DFT results

r2SCAN run on In-doped (11-22)[1-100] symmetric tilt GB in hcp Ru, area per solute atom of 0.95 nm² (remark: this method missed its lab check) finished: solute binding energy at the most stable site relative to a substitutional site in bulk Ru, negative if bound = -0.59 eV